Computed values

Compound & Symmetry & System & Functional & Remark & Conduction-band effective mass [m0] \\
\hline
smithsonite (ZnCO3) & R-3c & - & r²SCAN & - & 0.67 \\
alpha-CF$_4$ & C2/c, No. 15 & P = 6 GPa & r2SCAN+D3(BJ) & - & 0.65 \\
Zn$_5$HgSiO$_8$ & Immm, No. 71 & - & r²SCAN & - & 0.23 \\
ordered Hf$_{0.5}$Ti$_{0.5}$MoO$_5$ & P$\bar{1}$, No. 2 & +2.4% axial strain along [001] at fixed cross-section & r²SCAN & - & 1.14 \\
AsNO & I2$_1$2$_1$2$_1$, No. 24 & - & r2SCAN-L & - & 0.50 \\
W3S2Se2Te2 & P3m1 & - & TASK & - & 0.65 \\
BeCuGaSe$_3$ & Cc, No. 9 & +0.5% (001) biaxial strain & GLLB-SC & - & 0.16 \\
AlO & P4$_1$2$_1$2, No. 92 & lattice fixed to that of GaO & HLE17 & doubtful & 0.95 \\
C$_{16}$H$_{16}$N$_2$Te$_4$ & P$\bar{1}$, No. 2 & - & HSE06+D3(BJ) & doubtful & 2.35 \\
In$_2$Ga$_2$Al$_3$P$_7$ & R3m, No. 160 & - & GGA-PBEsol & - & 0.38 \\
ZrS$_2$ & P6$_3$mc, No. 186 & - & SCAN+rVV10 & doubtful: the result may have an error that comes from the set-up or the analysis & 0.78 \\
MgAlInHfO$_6$ & R3, No. 146 & - & WC & - & 0.39 \\
BTe$_3$O$_3$F$_{15}$ & P6$_3$/m, No. 176 & -1.5% (0001) biaxial strain & HSE06+D3 & - & 1.08 \\
C$_5$H$_{12}$N$_2$S & P2$_1$/c, No. 14 & - & HSEsol & doubtful & 2.82 \\
Cu2SO3 & P21/c & +1.6% biaxial strain in the (010) plane, other dimensions held & GGA-PBEsol & - & 1.86 \\
AlAsSiS & P3m1, No. 156 & +1% (0001) biaxial strain & LAK & - & 0.57 \\